Computed values

When one impact of a neutral 25 eV He atom on clean W(100) (incident along the normal, on a line that passes 1.45 Å from W at the top and 1.70 Å from W at the top, slab at 0 K) is calculated with r²SCAN molecular dynamics (remark: not checked against measurements; one trajectory, not a mean), the N$_{broken}$, slab bonds still broken between remaining atoms after relaxing is 0.00.